Calculated properties

When the band of the Si-O stretch of OH bonded to Si (mixed with the wag of CH2 bonded to C and Ru; motion of the slab's own bonds; the higher in wavenumber of 2 such; one mode per cell) at the reacting site after the step O-H* + Ru(EtCp)(dmpd) → O-Ru(dmpd)* + EtCpH (dmpd = 2,4-dimethylpentadienyl) on low-cristobalite SiO2(101) (single-silanol coverage: 4.9 nm⁻²) (A_cell = 1.6 nm²) is calculated with DFT (PBEsol) (remark: not checked against measurements; the product may have lower forms; rough, from few k-points), the sum of the two in-plane components of the infrared intensity per cell is 110 km/mol.